AB-type thermal ALD of Rh on the Rh(100) substrate with Rh(acac)(cod) (A) and O2 (B) (doses: 10 Pa for 2 s then 100 Pa for 10 s, with 5 s purges, acac: acetylacetonate, cod: 1,5-cyclooctadiene) was studied in a mean-field microkinetic model on r2SCAN+rVV10//rev-vdW-DF2 (worse than guessing on published processes) (remark: this model missed its lab check; the model has no sink for the precursor's carbon, so any that stays limits growth; saturation is unsure, as dense layers rebuild the surface; self-limited growth), where its net Rh growth per cycle (200 °C) equals 1.4 atoms/nm², its net Rh growth per cycle (300 °C) equals 1.4 atoms/nm² and its net Rh growth per cycle (400 °C) equals 1.2 atoms/nm².